titanium trisulfide (#11), -0.75% isotropic strain within the (001) plane by GFN1-xTB (tight binding) (remark: doubtful) → strain-induced change in total energy 0.901 meV per atom, mean in-plane normal stress in the tension-positive convention -1.216 GPa
ordered Sn0.5Ge0.5S1.5Se0.5 (#46), +3% biaxial strain parallel to (001), zero out-of-plane strain by DFT (PBEsol) → strain-induced change in total energy 11.65 meV per atom, mean in-plane normal stress in the tension-positive convention 2.729 GPa
In4GaAlAs6 (P3m1), +0.8% biaxial strain in the (0001) plane by PET-OMAD-S (machine-learned potential) → strain-induced change in total energy 1.236 meV per atom, mean in-plane normal stress in the tension-positive convention 0.913 GPa
GeSi2N4 (#9), -2.25% isotropic strain within the (001) plane by PET-OMat-S (machine-learned potential) → strain-induced change in total energy 16.50 meV per atom, mean in-plane normal stress in the tension-positive convention -11.67 GPa
Al4TeSe2S (P3m1), -1.5% biaxial strain in the (0001) plane by CHGNet 0.3.0+D3(BJ) (machine-learned potential) → strain-induced change in total energy 2.843 meV per atom, mean in-plane normal stress in the tension-positive convention -1.200 GPa
ordered Ba0.5Sr0.5TiO3 (#38), +2.4% biaxial strain parallel to (001), zero out-of-plane strain by DFT (PBEsol) → strain-induced change in total energy 16.35 meV per atom, mean in-plane normal stress in the tension-positive convention 8.326 GPa
CdSnSe2 (#123), +1.2% [001] uniaxial strain by PET-OMAD-S (machine-learned potential) → strain-induced change in total energy 1.081 meV per atom, σ_uniaxial (tensile > 0) 1.203 GPa
BaSrBi6 (P4/mmm), -3% uniaxial strain along [100] by PET-OMAD-S (machine-learned potential) → strain-induced change in total energy 3.186 meV per atom, σ_uniaxial (tensile > 0) -1.051 GPa
trigonal tellurium, +2.4% [0001] uniaxial strain by PBE+D3(BJ) → strain-induced change in total energy 3.178 meV per atom, σ_uniaxial (tensile > 0) 1.367 GPa
Be3Cd3S5Se (#156), -1% [0001] uniaxial strain by PET-MAD-S 1.6 (machine-learned potential) → strain-induced change in total energy 0.876 meV per atom, σ_uniaxial (tensile > 0) -1.373 GPa
ordered Sn0.5Si0.5O2 (#3), -0.8% isotropic strain within the (100) plane by DFT (PBEsol) → strain-induced change in total energy 0.402 meV per atom, mean in-plane normal stress in the tension-positive convention -0.410 GPa
Rb2KCs3Cl3Br3 (#35), +1.2% isotropic strain within the (010) plane by DFT (PBE) → strain-induced change in total energy 0.662 meV per atom, mean in-plane normal stress in the tension-positive convention 0.278 GPa